DFT results

Crystal	System	Method	CQ(¹¹⁵In) [MHz]	N↑ − N↓ in the atom's Voronoi cell [electrons]
c-In₂O₃	In-site vanadium, charge 0, spin 1, on the In site with 6 O at a mean 2.19 Å, about C2 symmetry, nucleus: In with 6 O at 2.12 to 2.25 Å, 3.35 Å from the atom with the most spin, mean of 2 alike	DD-PBE0 on HSE06 geometries	-107	0.003